Computed values

| Compound | Case | Method | Remark | Boron-11 hyperfine tensor eigenvalue closest to zero [MHz] | Intermediate-magnitude principal value of the ¹¹B hyperfine tensor [MHz] | Largest-magnitude principal value of A(¹¹B) [MHz] | Core contribution to A_iso(¹¹B) [MHz] |
|---|---|---|---|---|---|---|---|
| cubic BN | Vac_N–Si_B, charge +1, spin 1/2, about Cs symmetry, nucleus: B with 4 N at 1.55 to 1.56 Å, 2.47 Å from the atom with the most spin, mean of 2 alike | hybrid DFT (HSE06) | in a test radical the isotropic part was over 25% off the all-electron value | 9.52 | 9.81 | 15.0 | -1.39 |